Computed values

## hydrogen-passivated Si(111) surface with one H per outermost Si atom, surface Si atom (bonded to 3 Si, and to C of the adsorbate; 0.1 Å below the adsorbate-free surface's top heavy atom) beside reacted CF2 (turned into CHF2 (with H from the slab, on Si)), surface concentration Γ = 0.87 nm⁻²
PBEsol ΔSCF on r2SCAN+rVV10 geometries results
remark: other products may be lower
core-level Si 2p3/2 binding energy (from the vacuum level of the adsorbate-free surface, calibrated to one measured line): 104.34 eV
core-level Si 2p3/2 binding-energy shift (relative to the substrate's own line): 0.21 eV